First-principles data

| Formula | Symmetry | Functional | Bulk modulus [GPa] |
|---|---|---|---|
| BaPdGe3 | I4mm | r²SCAN+rVV10 | 79 |